Q: What does MS2 give for a freestanding sheet of HgZnBr₄?
A: The ionization potential is 6.95 eV.

Task: estimate the SevenNet-l3i5 (machine-learned potential) result for SiGeP₂O (space group P2₁) (remark: without LO-TO splitting).
Answer: highest zone-center phonon 751 cm-1

Q: What does PBE give for HfTiSi₂O₈ (space group I4̄m2)?
A: The formation energy is -2.89 eV/atom.

Task: estimate the PBEsol result for MnPtSb (space group P4̄3m) (remark: doubtful).
Answer: density of states within about 0.4 eV of the Fermi level 0.590 states/eV per atom

Task: estimate the PBEsol result for ZrNbSi₂ (space group Pmmm).
Answer: density of states within about 0.2 eV of the Fermi level 0.570 states/eV per atom and mean Fermi velocity 5.163 10⁵ m/s

Q: What does WC give for ZrPtNi₂Si₄ (space group Pm)?
A: The density of states within about 0.2 eV of the Fermi level is 0.370 states/eV per atom.

Task: estimate the LDA result for TiVCSn (space group P3m1) (on the lattice of GeVCSn).
Answer: magnetic moment 0.72 μB/atom

Task: estimate the PBE result for Pb₂OTe (space group R3̄m).
Answer: density 9.046 g/cm³, mean distance to the nearest neighbour 2.847 Å, lattice constant a 4.142 Å, lattice constant c 20.68 Å and mean distance from the Pb site to its 3 nearest neighbours 2.728 Å

Q: What does PBE give for VTi₂GeSi₅ (space group I4mm)?
A: The density of states within about 0.2 eV of the Fermi level is 0.677 states/eV per atom.

Q: What does PBEsol give for Ti4C3 (space group R-3m) (+3% biaxial strain in the (10-10) plane, other dimensions held) (remark: doubtful)?
A: The energy relative to the unstrained cell is 24.93 meV/atom.

Task: estimate the PBEsol result for CsVO₂ (space group P4/mmm) (remark: not the ground state).
Answer: density 5.419 g/cm³, mean distance to the nearest neighbour 2.470 Å, lattice constant a 3.493 Å, lattice constant c 5.419 Å and mean distance from the Cs site to its 6 nearest neighbours 2.550 Å

Task: estimate the PET-MAD-S 1.6 (machine-learned potential) result for CdI2-type NiO₂ (remark: doubtful: it includes the strain energy of another functional's geometry).
Answer: energy relative to the I4/m structure -59.71 meV/atom